Compound & Symmetry & Functional & Magnetic moment per atom [μB/atom] \\
\hline
KFeH$_4$P$_4$O$_{14}$ & P-1 & r2SCAN+U+rVV10 & 0.0 \\
NiAs-type TiSb & P6$_3$/mmc & rev-vdW-DF2 & 0.0 \\